Calculations on the neutral Va_Sr defect in SrAuZn3 (I4mm) (25-atom supercell, referenced to the pure elements) with DFT-PBEsol yield a formation energy of 3.19 eV.

With hybrid DFT (HSE06), we obtain for the neutral Va_Te defect in CsRbTe (P4/nmm) (24-atom supercell, referenced to the pure elements) (remark: doubtful: it includes the strain energy of another functional's geometry) a formation energy of 3.92 eV.

Calculations on a neutral Sc vacancy in MgYSc2Cu4 (R-3m) (32-atom cell, from the pure elements) with hybrid DFT (HSE06) (remark: doubtful: it includes the strain energy of another functional's geometry) yield a formation energy of 1.87 eV.

Calculations on the neutral Va_Si defect (site 2 of 2) in SnSi6C7 (R3) (28-atom supercell, referenced to the pure elements) with WC (remark: doubtful: it includes the strain energy of another functional's geometry) yield a formation energy of 7.97 eV.

With SevenNet-0 (machine-learned potential), we obtain for the neutral Y_Zn defect in Y3Zn2Ga (P4/mmm) (24-atom supercell, referenced to the pure elements) a formation energy of 1.46 eV.

With DFT-PBEsol, we obtain for the neutral Zn_Ga defect in Mg3ZnGa4 (P-1) (32-atom supercell, referenced to the pure elements) a formation energy of 0.12 eV.

Calculations on the neutral N_i defect in La2Ag2SiSn (P3m1) (24-atom supercell, referenced to the pure elements) with PET-OMat-S (machine-learned potential) yield a formation energy of -1.19 eV.

With MACE-MPA-0 (machine-learned potential), we obtain for a neutral W vacancy (site 1 of 3) in W3MoC2 (P2/m) (36-atom cell, from the pure elements) a formation energy of 2.52 eV.

Calculations on the neutral Va_V defect (site 1 of 2) in HfV6Ga6 (Immm) (26-atom supercell, referenced to the pure elements) with hybrid DFT (HSE06) (remark: doubtful: it includes the strain energy of another functional's geometry) yield a formation energy of 2.45 eV.

Calculations on the neutral Au_Ag defect in PtAu4Ag (Cmmm) (36-atom supercell, referenced to the pure elements) with PET-OMAD-S (machine-learned potential) yield a formation energy of 0.11 eV.

With PET-OMAD-S (machine-learned potential), we obtain for the neutral Va_Ag defect (next to 6 Ag, 3 In and 5 Mg) in Mg2Ag3In (Cmmm) (36-atom supercell, referenced to the pure elements) a formation energy of 0.46 eV.

Calculations on the neutral Sn_Ti defect (site 3 of 3) in Ti5Ga2Sn (Fmmm) (32-atom supercell, referenced to the pure elements) with DFT (r2SCAN) (remark: doubtful: it includes the strain energy of another functional's geometry) yield a formation energy of 1.28 eV.

With DFT-PBEsol, we obtain for the neutral Sn_Ge defect in Hf2SnGeO8 (Cmm2) (48-atom supercell, referenced to the pure elements) a formation energy of -0.13 eV.

With DFT (r2SCAN), we obtain for the neutral S_i defect in Pb6SSeTe4 (P1) (36-atom supercell, referenced to the pure elements) a formation energy of 0.68 eV.

With rev-vdW-DF2, we obtain for a neutral Ba vacancy in Ba2TiTaO6 (Fm-3m) (40-atom cell, from the pure elements) (remark: doubtful: it includes the strain energy of another functional's geometry) a formation energy of 3.74 eV.

Calculations on the neutral Li_i defect in Ba2SnTe3 (P-3m1) (24-atom supercell, referenced to the pure elements) with DFT-PBEsol yield a formation energy of -0.17 eV.